DFT results

LuAl intermetallic (space group Pm-3m) by r2SCAN, harmonic => lowest optical phonon at Γ (negative if imaginary) by r2SCAN 243 cm⁻¹, highest phonon at Γ without the LO shift by r2SCAN 243 cm⁻¹, lowest phonon among the waves that double the cell (negative if imaginary) by r2SCAN 38 cm⁻¹, most imaginary phonon (negative, or 0 if there is none) by r2SCAN 0 cm⁻¹, top of the phonon spectrum by r2SCAN 272 cm⁻¹, mean phonon frequency by r2SCAN 165 cm⁻¹